[PET-OMat-S (machine-learned potential)] TiBiO3 (Pm-3m): polycrystalline longitudinal sound velocity = 5.618 km s⁻¹, polycrystalline transverse sound velocity = 2.667 km s⁻¹, Debye temperature ΘD from the average sound velocity = 385.2 K